compound & case & method & remark & E_B(Si 2p3/2) (adsorbate-free surface E_vac = 0, calibrated to one experimental line) [eV] & binding energy offset of the silicon 2p3/2 photoemission peak from the substrate's own peak [eV] \\
\hline
α-SiO2(0001) (quartz) with 9.7 geminal Si–OH groups per nm² & surface Si atom (bonded to 3 O, and to O of the adsorbate; 1.0 Å below the adsorbate-free surface's top heavy atom) beside reacted atomic O (turned into HO2 (with OH from the slab, on Si)), coverage 0.70 per nm² & HSE06 ΔSCF on r2SCAN+rVV10 geometries & its lab check passed, but had no case like this; other products may be lower & 108.69 & -0.04 \\
Si(100)-(2×1), with one OH and one H on each dimer, and every OH on the same side of the row & surface Si atom (bonded to H and 2 Si, and to C of the adsorbate; 1.4 Å below the adsorbate-free surface's top heavy atom) beside reacted CO2 (inserted into a surface Si-Si bond), coverage 0.85 per nm² & PBEsol ΔSCF on r2SCAN+rVV10 geometries & other products may be lower & 104.24 & 0.53 \\